First-principles data

Q: What does LDA give for orthorhombic Ba₂SO (#51) (ordering with P2/m symmetry, 50% of pairs unlike) (remark: doubtful: it includes the strain energy of another functional's geometry)?
A: The total energy with respect to the Pnnm-ordered phase is -19.32 meV per atom.